{"compound": "FeTaY", "space_group": "P4/nmm", "method": "r2SCAN", "σ_abs/V for a small spherical nanoparticle in water at λ = 400–700 nm [μm²/μm³]": 12, "σ_abs/V for a small spherical nanoparticle in water at λ = 700–1350 nm [μm²/μm³]": 5.0}
{"compound": "Ni2CuB2", "space_group": "P4/mbm", "method": "r2SCAN", "heat of formation [eV atom⁻¹]": -0.1}
{"compound": "GaCu2", "space_group": "Pnma", "method": "r2SCAN", "real part ε_1 of the complex permittivity for 633 nm light": -15, "optical dielectric constant (imaginary part, 633 nm)": 15}
{"compound": "CsMgMoCl6", "space_group": "P312", "method": "HSE06", "calculated band gap [eV]": 3.7}